Calculated properties

At the r²SCAN+rVV10 with HSE06 band edges level, zinc-blende AlSb(111)B with a rhombohedral Ca2AsI(0001) overlayer shows a valence band offset of Ca2AsI with respect to AlSb of 0.25 eV and a conduction band offset of Ca2AsI with respect to AlSb of 0.80 eV.
At the r²SCAN+rVV10 with HSE06 band edges level, R-3 Y6WO12(11-20) on Pbca PdSe2(001) shows a valence band offset of Y6WO12 with respect to PdSe2 of -0.54 eV.
According to r²SCAN+rVV10 with HSE06 band edges, orthorhombic BaSiO3(001) with a rhombohedral NdAlO3(0001) overlayer (remark: 4f levels left out) has a valence band offset of NdAlO3 with respect to BaSiO3 of -0.57 eV and a conduction band offset of NdAlO3 with respect to BaSiO3 of -1.36 eV.
According to r²SCAN+rVV10 with HSE06 band edges, rhombohedral CsICl2(10-11) with a zircon-type ZrSiO4(110) overlayer has a valence band offset of ZrSiO4 with respect to CsICl2 of -2.14 eV and a conduction band offset of ZrSiO4 with respect to CsICl2 of 1.14 eV.
At the r²SCAN+rVV10 with HSE06 band edges level, tetragonal MnF2(100) with a cubic CdTe(110) overlayer shows a valence band offset of CdTe with respect to MnF2 of 1.77 eV and a conduction band offset of CdTe with respect to MnF2 of -1.75 eV.
According to r²SCAN+rVV10 with HSE06 band edges, R-3m BaGeF6(11-20) on P-4m2 AlGaAs2(100) [zincblende (110)] has a valence band offset of BaGeF6 with respect to AlGaAs2 of -6.26 eV and a conduction band offset of BaGeF6 with respect to AlGaAs2 of 0.55 eV.
At the r²SCAN+rVV10 with HSE06 band edges level, cubic Ge(110) with an orthorhombic Sr2Nb2O7(010) overlayer shows a valence band offset of Sr2Nb2O7 with respect to Ge of -3.97 eV and a conduction band offset of Sr2Nb2O7 with respect to Ge of -0.59 eV.
According to r²SCAN+rVV10 with HSE06 band edges, trigonal HfSe2(0001) with a hexagonal BaAgSb(0001) overlayer has a valence band offset of BaAgSb with respect to HfSe2 of 1.36 eV and a conduction band offset of BaAgSb with respect to HfSe2 of 0.72 eV.
At the r²SCAN+rVV10 with HSE06 band edges level, rock-salt CdO(100) with a tetragonal ZnP2(001) overlayer shows a valence band offset of ZnP2 with respect to CdO of 0.99 eV and a conduction band offset of ZnP2 with respect to CdO of 2.24 eV.
According to r²SCAN+rVV10 with HSE06 band edges, tetragonal RbN3(112) with a hexagonal InN(11-20) overlayer has a valence band offset of InN with respect to RbN3 of 1.36 eV and a conduction band offset of InN with respect to RbN3 of -3.51 eV.
At the r²SCAN+rVV10 level, cubic InP(110) with a tetragonal InGaAs2(100) [zincblende (110)] overlayer (remark: not checked against measurements) shows a valence band offset of InGaAs2 with respect to InP of 0.44 eV and a conduction band offset of InGaAs2 with respect to InP of -0.38 eV.
According to r²SCAN+rVV10 with dielectric-dependent hybrid r²SCAN band edges, tetragonal InGaAs2(112) [zincblende (110)] with a tetragonal AlInP2(112) [zincblende (110)] overlayer (remark: not checked against measurements) has a valence band offset of AlInP2 with respect to InGaAs2 of -0.87 eV and a conduction band offset of AlInP2 with respect to InGaAs2 of 0.92 eV.